We ran PBEsol on HSE06 geometries on lithium substituting for aluminum in aluminum nitride (charge +1, spin 3/2, about C3v symmetry, nucleus: Al with 4 N at 1.87 to 1.90 Å, 1.9 Å from the atom with the most spin, mean of 6 alike) (remark: the isotropic part lacks core polarization) and found that its ²⁷Al Fermi contact coupling A_iso is -7.00 MHz and its b(²⁷Al) = (A∥ − A_iso)/2 is 0.37 MHz.
We ran DD-PBE0 on HSE06 geometries on a zirconium–hydrogen defect pair (Zr_Al–Hᵢ) in sapphire (alumina) (charge +1, spin 1/2, about C1 symmetry, nucleus: Al with 6 O at 1.83 to 2.04 Å, 3.36 Å from the atom with the most spin) (remark: this charge is never the stable one; the isotropic part lacks core polarization) and found that its ²⁷Al Fermi contact coupling A_iso is 7.79 MHz and its b(²⁷Al) = (A∥ − A_iso)/2 is 1.40 MHz.